We ran r2SCAN on Ti3Rh2Pt [P4/mmm] and found that its magnetic moment is 0.00 μB per atom.

When Am3MnNaO12Ti3 [P1, No. 1] is calculated with r²SCAN+U, the magnetic moment is 0.00 μB per atom.

When CCe2ClN3 [Cmmm, No. 65] is calculated with r2SCAN, the magnetic moment is 0.29 μB per atom.

We ran r2SCAN on Al2Ca6Ga [Immm, No. 71] and found that its magnetic moment is 0.10 μB per atom.

We ran r²SCAN+U on Mo2O12P3 [P1, No. 1] and found that its magnetic moment is 0.18 μB per atom.

We ran r2SCAN on C2TiV [P63/mmc, No. 194] and found that its magnetic moment is 0.15 μB per atom.

We ran r2SCAN on ClCu6O8Y [Fm-3m, No. 225] and found that its magnetic moment is 0.12 μB per atom.

When Cu2O6PbTe [P1, No. 1] is calculated with r2SCAN, the magnetic moment is 0.00 μB per atom.

We ran r2SCAN on F5IrRb [C2/c, No. 15] and found that its magnetic moment is 0.00 μB per atom.

When Cl5Cs2MoS [I4mm, No. 107] is calculated with r²SCAN+U+rVV10, the magnetic moment is 0.00 μB per atom.

When In4Sc3Ti [P4/mmm, No. 123] is calculated with r2SCAN, the magnetic moment is 0.07 μB per atom.

When CoNi2Rh [Ama2] is calculated with r2SCAN, the magnetic moment is 1.15 μB per atom.

When Ni4PdSc [F-43m, No. 216] is calculated with r2SCAN, the magnetic moment is 0.30 μB per atom.

We ran r2SCAN on C2SY4Zn [P-6m2, No. 187] and found that its magnetic moment is 0.00 μB per atom.

When C8H18N2NiO6 [P21, No. 4] is calculated with r²SCAN+rVV10, the magnetic moment is 0.06 μB per atom.

When CoPt3V [C2/c, No. 15] is calculated with r2SCAN, the magnetic moment is 0.00 μB per atom.